Calculated properties

[LAK on r2SCAN geometries] amorphous-phase InGaZnO₄, In atom (bonded to 5 O; 3.52 Å from the defect) at an O vacancy holding one H (charge +1; as H on metal; the missing O was bonded to 2 In and 1 Ga; nearest metals Ga at 1.9 Å, In at 2.1 Å, In at 2.7 Å, In at 3.5 Å and In at 3.6 Å) (remark: such values missed their lab check, which had only other elements; a learned potential made the glass): ¹¹⁵In NQCC (C_Q) = 137 MHz